DFT results

r²SCAN predicts that FeN (space group F-43m) (cell parameters taken from ZnN) has a magnetization M of 1.9 Bohr magnetons per atom. GAM gives FeRh2Al (space group P4/mmm) (up-up-down spin configuration) a magnetization M of 0.4 Bohr magnetons per atom. r²SCAN gives VTl2F4 (space group I4/mmm) (-3% biaxial strain in the (110) plane) a magnetization M of 0.4 Bohr magnetons per atom. DFT-LDA gives Cr3Al4 (space group I4/mmm) (-0.8% equibiaxial strain in (001)) a magnetization M of 0.3 Bohr magnetons per atom. r2SCAN+rVV10 gives Ti2CoAu (space group P4/mmm) a magnetization M of 0.4 Bohr magnetons per atom. HISS predicts that FePt2Ni (space group P4/mmm) (+1.5% equibiaxial strain in (001)) has a magnetization M of 1.4 Bohr magnetons per atom. MS-B86bl gives CeFe2Zn3 (space group P6/mmm) (remark: doubtful) a magnetization M of 0.0 Bohr magnetons per atom. GGA-PBEsol gives MnFe2Ni5 (space group Cmmm) a magnetization M of 1.4 Bohr magnetons per atom.